Calculated properties

Within ωB97M-V/SMD//B3LYP-D4, TS1 for Zr-O cleavage of Zr(OH)F2-OZr(OH)3 (ZrO2 cluster model) by HF + H3O⁺ in aqueous solution (3 further explicit waters, etchant at 1 mol/L, its parts already together, a path on which the metal first binds the new group; at this point: Zr-F forms) is found to have a Wiberg bond index (WBI) for the Zr-O bond to the departing group of 0.95, an IAO net charge q(Zr) of the central atom of 1.84 e, a leaving-oxygen IAO charge of -0.79 e and a WBI(Zr–F, forming) of 0.17.
Within ωB97M-V/SMD//B3LYP-D4, the third transition state in the aqueous cleavage of the Zr-O bond of ZrF3-OSi(OH)3 (a cluster model of a silicate of Zr) by HF2⁻ (3 further explicit waters, etchant at 1 mol/L, a path on which the metal first binds the new group; at this point: H transfer) is found to have a Wiberg bond index (WBI) for the Zr-O bond to the departing group of 0.37, an IAO net charge q(Zr) of the central atom of 1.89 e and a leaving-oxygen IAO charge of -0.92 e.
the transition structure of aqueous-phase Zr-O bond cleavage in Zr(OH)3-OZr(OH)3, a cluster representing ZrO2, by OH⁻ (4 further explicit waters, etchant at 1 mol/L, hydrolysis; at this point: Zr-O breaks) was studied in ωB97M-V/SMD//B3LYP-D4, where its Wiberg bond index (WBI) for the Zr-O bond to the departing group equals 0.06, its IAO net charge q(Zr) of the central atom equals 1.74 e and its leaving-oxygen IAO charge equals -0.86 e.